Calculated properties

SiO2 on polar-face GaN, Si atom (bonded to 4 O at 1.59 to 1.76 Å; 1.8 Å from the defect's centre; 4.3 Å into the amorphous SiO2 from the interface at the Ga face (0001) of GaN) at an O vacancy (charge +2; 4.4 Å into the amorphous SiO2 from the interface at the Ga face (0001) of GaN) in a stack by PBEsol ΔSCF on HSE06 geometries (remark: atoms' shifts narrowly missed their lab check; one small model of the interface; includes a wider rearrangement of the stack; atoms move off their sites; the defect has rebonded away from its first site; the frozen core made Si's shifts 12% too large in test molecules) → core-level Si 2p binding-energy shift (relative to the mean line inside the amorphous SiO2 without the defect) 1.16 eV, initial-state part of the Si 2p shift (relative to the mean line inside the amorphous SiO2 without the defect) 1.33 eV, final-state (screening) part of the Si 2p shift (relative to the mean line inside the amorphous SiO2 without the defect) -0.17 eV
the reaction TiBr4* → TiBr3* + Br* on Si-terminated C54-TiSi2(111) precovered with 8.8 Si per nm², 1.36 nm² cell by optB88-vdW//rev-vdW-DF2 (remark: the same calculation in rev-vdW-DF2 missed its lab check on clean surfaces' barriers) → activation barrier from the adsorbed reactant 0.32 eV, energy of the transition state relative to the gas-phase reactant -0.48 eV, energy of the transition state less that on the clean surface, both relative to the gas 0.28 eV
ScF3(100) (5-fold-coordinated site), top Sc atom (originally bonded to 5 F) carrying 2 I (the surface has 2 F fewer), 1.62 nm² surface cell by r²SCAN+rVV10 (remark: a state may be metastable) → Bader charge of the Sc atom 2.17 e, total Bader charge of the ligands -1.27 e, outward displacement of the Sc atom 0.01 Å, length of the Sc atom's shortest bond to the surface 1.98 Å, number of the Sc atom's remaining bonds to the surface 4
amorphous-phase InGaZnO4, Ga atom (neighbours O at 1.77, 1.87, 1.89 and 1.89 Å; nearest metal Ga at 2.78 Å), pristine, quenched model 8 by DFT (r2SCAN) (remark: not checked against measurements; a learned potential made the glass) → initial-state Ga 1s binding-energy shift (relative to its element's mean in the defect-free film) 0.24 eV
MoF6 over fluorinated m-HfO2(001) (7.6 F_br per nm²), not dissociated, surface concentration 0.95E14 cm-2 by RPA+rSE@PBEsol//r²SCAN+rVV10 (remark: not checked against measurements; partly dissociated, with a bond stretched by over 18%; one of several forms of this termination; the surface is metastable, as it has a lower form; at best metastable, as a reacted form is lower in r2SCAN+rVV10) → adsorption energy (negative if bound) -1.49 eV
regular Si-N bond near the interface of nitrided SiO2 on 4H-SiC(11-20), 0.8 Å into the 4H-SiC from interface 1, total charge 0, reaction: among the atoms of Si-N + HF, a step that breaks F-H and forms Si-F and N-H by r²SCAN+rVV10 (remark: one path at one site in one model; a more direct path may be much lower; not checked against measurements) → energy of the transition state relative to the neutral site alone and HF in the gas 1.30 eV
gaseous ZnCp2⁺, doublet, cation of: bis(cyclopentadienyl)zinc by ωB97X-D3(BJ) → zero-point energy 4.545 eV
isolated Li atom on free-standing Stone-Wales-defected graphene, at the relaxed adatom position by r²SCAN+rVV10 (remark: the spin state depends on the k-mesh) → Hirshfeld moment of Li 0.00 μB, net spin moment 0 μB
Si–N bond-breaking reaction between HF2⁻ and a cluster mimicking silicon nitride (SiF3-N(SiH3)2) under aqueous conditions, 3 additional explicit water molecules, 1 M etchant, associative mechanism by ωB97M-V/SMD//B3LYP-D4 (remark: this method missed its lab check; the change with temperature is unreliable; ωB97M-V's Si-N barriers are far below those from measured etch rates) → Gibbs energy barrier at 80 °C (largest rise from the reactants or any minimum reached first) 35.0 kJ/mol, log10 of the Eyring rate per bond in s⁻¹ (80 °C, 1 mol/L of etchant) 7.7
a free-standing (211) film of 2 cation layers cut from antipolar orthorhombic (Pbca) Hf0.5Zr0.5O2, indexed on a 10.0 × 5.2 × 5.1 Å cell, Hf and Zr in alternate planes, bare by LDA on r²SCAN+rVV10 geometries (remark: not checked against measurements; it may have no barrier to the lower form; only metastable) → surface energy (mean of both faces) 1.48 J/m2, energy relative to the bulk monoclinic (P21/c) phase 1071.8 meV per cation, magnitude of the difference between its faces' vacuum levels 0.03 eV
first intermediate in the aqueous cleavage of the Sn-O bond of Sn(OH)3-OSi(OH)3 (a cluster model of a silicate of Sn) by H3PO4, 3 further explicit waters, etchant at 1 mol/L, a path on which the metal first binds the new group; at this point: with the bond whole and a new group other than water on the metal by ωB97M-V/SMD//B3LYP-D4 → Sn-O Wiberg bond order (bond to the leaving group) 0.56, intrinsic atomic orbital charge on the central Sn 1.99 e, intrinsic atomic orbital charge on the leaving O -1.04 e
isolated system of one neutral germanium atom and one neutral tin atom, lowest-energy electronic solution found, head-on encounter, energy as ECM by scalar-relativistic Hartree-Fock (remark: not checked against measurements) → distance of closest approach (at 1 eV) 2.047 Å, distance of closest approach (at 3 eV) 1.923 Å, distance of closest approach (at 10 eV) 1.675 Å, distance of closest approach (at 30 eV) 1.405 Å, distance of closest approach (at 100 eV) 1.124 Å, distance of closest approach (at 300 eV) 0.894 Å